First-principles data

hexagonal MoNb5N6 [P-62m, hexagonal] by GGA-PBEsol => atomic volume 10 Å^3/atom
rhombohedral Ga4P3Bi [R3m, rhombohedral] by r²SCAN => ΔEf -0.3 eV/atom
Hg4S3Se [P3m1] by r²SCAN => ΔEf -0.2 eV/atom
Cu2ZrBi2 [P-3m1] by HSE => lowest ω_opt(Γ) (< 0 if imaginary) 59.00 cm-1